Computed values

compound & space group & case & functional & remark & result \\
\hline
(0001)-oriented α-Al$_2$O$_3$ with a hydroxylated surface (15.3 bridging OH sites/nm²) & - & those unreacted O-H bonds that were held in place (17 per cell) around the step O-H* + SiMe2(NMe2)2 → O-SiMe2(NMe2)* + HNMe2, 1.4 nm² cell & finite-field PBEsol & not checked against measurements; each bond is taken as a local mode & summed infrared intensity of their stretches (before the step, field normal to the surface) 85 km/mol \\
In-Ga-Zn oxide (amorphous, 2:1:1 metal atomic ratio) & - & Zn atom (bonded to 4 O; 2.37 Å from the defect) at interstitial H (charge -1; as a hydroxyl; nearest metals Zn at 2.4 Å, Zn at 2.4 Å, Ga at 2.8 Å, In at 2.9 Å and Ga at 3.0 Å) & r2SCAN & such values missed their lab check; a learned potential made the glass; it may ionize in a larger cell; metals trap two of the electrons, and in HSE06 such forms are almost never as stable as charge +1 & quadrupole coupling C_Q of ⁶⁷Zn 18.8 MHz; field-gradient asymmetry η 0.31 \\
orthorhombic CoYGe$_2$ & Cmcm & - & PBEsol + Boltzmann transport & the same calculation in r2SCAN missed its lab check & phonon-limited resistivity at 373 K (along a) 23.1 μΩ cm; phonon-limited resistivity at 373 K (along b) 77.3 μΩ cm; phonon-limited resistivity at 373 K (along c) 18.3 μΩ cm; phonon-limited resistivity at 373 K (averaged over directions) 27.1 μΩ cm \\
cubic yttrium(III) oxide & Ia-3 & complex of substitutional N on the O site and substitutional Ca on the Y site, charge +3, C1 symmetry, local vibrational mode: the 3rd highest of 3, mostly of atoms other than the defect's N & r2SCAN & - & share of the mode's kinetic energy (on an O 1.39 Å from the defect's N) 0.49; share of the mode's kinetic energy (on an O 1.36 Å from the defect's N) 0.41; share of the mode's kinetic energy (on the defect's N) 0.06 \\
cubic Si (silicon) & Fd-3m & Pt interstitial at the interstitial-type Frank partial dislocation, Burgers vector 1/3⟨111⟩, line along ⟨110⟩, fault plane (111), core structure: 5/7 ring, with every atom fourfold, one defect per 15.4 Å of line & r2SCAN & - & distance from Pt to its nearest atom (in the bulk, charge 0) 2.40 Å; Löwdin charge of Pt (in the bulk, charge 0) 0.32 e; relaxation volume (in the bulk, charge 0) 14.0 Å³ \\
hydroxylated rutile SnO$_2$(110) with terminal OH groups at 4.7 per nm² and bridging OH groups at 4.7 per nm² & - & C atom (in C2H6In; bonded to 3 H and In; one of 2 alike) of the adsorbed product of the step O-H* + InMe3 → O-InMe2* + CH4, coverage 0.78 per nm² & r2SCAN ΔSCF on r2SCAN+rVV10 geometries & not checked against measurements; the product may have lower forms & core-level C 1s binding-energy shift (relative to C bonded to 3 H and In in gaseous InMe3) -0.58 eV; initial-state part of the C 1s shift (relative to C bonded to 3 H and In in gaseous InMe3) 0.42 eV; final-state (screening) part of the C 1s shift (relative to C bonded to 3 H and In in gaseous InMe3) -1.00 eV \\
acidic Si–O hydrolysis (cluster: SiF$_3$-OSi(OH)$_3$, model for: SiO$_2$, etchant: aq. H$_3$O⁺) & - & 4 further explicit waters, etchant at 1 mol/L, associative path & LC-ωPBE-D3(BJ)/SMD//B3LYP-D4 & this method missed its lab check; the change with temperature is unreliable; probably too high, as the hydronium must stay beside the bond & log10 of the Eyring rate per bond in s⁻¹ (80 °C, 1 mol/L of etchant) 3.6; log10 of the Eyring rate per bond in s⁻¹ (160 °C, 1 mol/L of etchant) 3.3 \\
tetragonal Ti$_2$CN & I4$_1$/amd & one Cl atom captured by the Ti monovacancy, Cl next to 5 Ti and 4 C and 5 N, host C displaced off the lattice sites, including the vacancy's formation, Cl taken from Cl2 gas, removed Ti referred to the pure element & PBEsol on rescaled r2SCAN geometries & not checked against measurements & solution energy (without zero-point energy) 6.23 eV; solution energy (with zero-point energy from r2SCAN) 6.28 eV \\
Sb at the Σ7 (321)[-111] symmetric tilt grain boundary in bcc Mo & - & one solute atom per 0.93 nm² & r2SCAN & only its sign was checked against measurements & Rice-Wang change in the work of separation per solute atom (negative if embrittling) (solute at its most stable site on either fracture surface) -2.43 eV; change in the work of separation per area (solute at its most stable site on either fracture surface) -0.42 J/m² \\
t-Hf$_{0.75}$Zr$_{0.25}$O$_2$:Ca (P42/nmc) with 3.12% Ca on the cation sublattice and 1.56% charge-compensating V_O on the O sublattice & - & stress-free, one quasi-random Hf23Zr8CaO63 cell & r2SCAN+rVV10 & not checked against measurements & mean optical permittivity 4.79 \\
am-InGaZnO$_4$ & - & Zn atom (with a share of the trapped electrons; neighbours O at 1.95 and 1.97 Å; H at 1.61 Å; nearest metal In at 2.63 Å; 1.61 Å from the defect) at an O vacancy holding one H (charge -1; as H on metal; the missing O was bonded to 2 In and 2 Zn; nearest metals Zn at 1.8 Å, Zn at 2.0 Å, In at 2.1 Å, In at 2.6 Å and Zn at 3.8 Å) & LAK ΔSCF on r2SCAN geometries & not checked against measurements; a learned potential made the glass; it may ionize in a larger cell; metals trap two of the electrons, and in HSE06 such forms are almost never as stable as charge +1; without the cell's charged background, about 0.2 eV higher per unit of positive charge & core-level Zn 2p binding-energy shift (relative to its element's mean in the defect-free film) -0.05 eV \\
the reaction Ir(CH2CHCH2)* → Ir* + CH2CHCH2* on Ir(100) & - & - & harmonic transition-state theory on r2SCAN+rVV10//rev-vdW-DF2 & the same calculation in rev-vdW-DF2 missed its lab check on barriers; an earlier saddle may be higher & log10 of the forward rate constant in s⁻¹ (200 °C) 8.2; log10 of the forward rate constant in s⁻¹ (300 °C) 9.0; log10 of the forward rate constant in s⁻¹ (400 °C) 9.5; log10 of the backward rate constant in s⁻¹ (300 °C, per site at unit coverages) 9.2 \\
reaction Si$_3$H$_8$* → SiH$_3$SiH$_2$* + SiH$_3$* on Si-terminated TaSi$_2$(10-12) whose surface already holds 3.9 N(CH$_3$)$_2$ per nm² & - & 1.53 nm² cell & harmonic transition-state theory on optB88-vdW//rev-vdW-DF2 & the same calculation in rev-vdW-DF2 missed its lab check on clean surfaces' barriers; the surface itself rearranges; the layer rearranges into a higher form than its reference, and a lower one may exist; only an estimate, as no saddle converged & log10 of the reaction probability per collision from the gas (300 °C, if the layer doesn't block it) -14.6 \\
the reaction SiH3Cl* → SiH2Cl* + H* on Si-terminated CoSi2(111) precovered with 6.3 CH2CHCH2 per nm² & - & 1.12 nm² cell & harmonic transition-state theory on r2SCAN+rVV10//rev-vdW-DF2 & the same calculation in rev-vdW-DF2 missed its lab check on clean surfaces' barriers; the surface itself rearranges; the layer rearranges into a higher form than its reference, and a lower one may exist; the barrier may be too high, as the path starts above the reactants' lowest state; the search may have missed a lower arrangement of the layer; a lower path may have been missed; DFT didn't follow the whole path & log10 of the backward rate constant in s⁻¹ (300 °C, per site at unit coverages) -0.6 \\
missing O atom near the interface of a HfSiO$_4$ film on Si(001) & - & 2.9 Å into the amorphous HfSiO4 from interface 2, the lower (001) face of Si against HfSiO4, at a site bonded to 3 Hf & HSE06 & one site in one model; the carrier is trapped on other atoms nearby; this method missed its lab check & isotropic Si-29 hyperfine coupling of the atom with the most spin (charge state +1) -272.5 MHz \\
wurtzite cadmium selenide & P6$_3$mc & Mn interstitial & r2SCAN+rVV10 & - & Bader charge of the Mn atom (defect charge +2) 1.15 e; Bader charge of the Mn atom (defect charge +1) 0.97 e \\